## monoclinic YGaSc4Al4N10 in C2, monoclinic
PBEsol results
harmonic average of the effective mass of holes over crystal directions: 0.488 m0
mixing energy relative to YSc2Al2N5 and GaSc2Al2N5 in the C2/m structure: -1.781 meV atom⁻¹

## orthorhombic ordered Sr0.5Ca0.5SeS in Pnc2, orthorhombic
PBEsol results
harmonic average of the effective mass of holes over crystal directions: 0.442 m0
G_Hill: 31.22 GPa
Hill Young's modulus E_H: 78.31 GPa
ω_max(Γ) of the simulation cell: 372.1 cm-1
mixing energy relative to SrCaSe4 and SrCaS4 in the P4/nbm structure: 16.13 meV atom⁻¹
isotropic Poisson ratio (VRH): 0.254

## CdHg4S2Se3 in Cm
AK13 results
harmonic average of the effective mass of holes over crystal directions: 0.183 m0

## hexagonal CaPdO3 in P6322, hexagonal
PBEsol results
remark: doubtful
harmonic average of the effective mass of holes over crystal directions: 2.896 m0

## RbTeS2 in P1
HSE06 results
remark: doubtful
harmonic average of the effective mass of holes over crystal directions: 1.204 m0

## CsMgZn3P3 in Pmm2
r²SCAN-L results
harmonic average of the effective mass of holes over crystal directions: 0.476 m0

## monoclinic Ga2SeTe2 in Cc, monoclinic
OFR2 results
harmonic average of the effective mass of holes over crystal directions: 0.431 m0

## orthorhombic K2PdF3Br in Amm2, orthorhombic
r²SCAN+D3(BJ) results
remark: doubtful
harmonic average of the effective mass of holes over crystal directions: 1.499 m0

## rhombohedral ZrS2 (zirconium disulfide) in R-3m, rhombohedral, 2D sheet, 2 layers
rVV10 results
harmonic average of the effective mass of holes over crystal directions: 0.276 m0

## monoclinic Li6VSbO8 in P2, monoclinic
r2SCAN results
remark: doubtful
harmonic average of the effective mass of holes over crystal directions: 1.841 m0

## tetragonal Mg2GeSe4 in I-42m, tetragonal
LAK results
harmonic average of the effective mass of holes over crystal directions: 1.448 m0

## InGaSe2 in Pmma, sheet, 1 layer
LDA results
remark: doubtful
harmonic average of the effective mass of holes over crystal directions: 4.002 m0